Computed values

According to rev-vdW-DF2, Zn3CO (space group R32, No. 155) has a formation energy per atom of -0.2 eV atom⁻¹.
According to PBEsol+D3(BJ), Sn2ZnO3 (space group C2/m, No. 12) ((001) in-plane biaxial strain of +3%) has a calculated smallest valence-to-conduction band gap at the same k-point of 1.724 eV.